Task: estimate the PET-OMat-S (machine-learned potential) result for Nb2CSi [R-3m] (remark: without LO-TO splitting).
Answer: highest optical phonon frequency at Γ 621 1/cm

Q: What does optB88-vdW give for SnTiS2Se2 [P3m1] (same cell size and shape as SnNbS2Se2)?
A: The DOS near EF (about ±0.2 eV) is 0.425 states/eV per atom.